First-principles data

* Ti₃MnCo₄ [R-3m, no. 166]: r²SCAN bulk modulus 164 GPa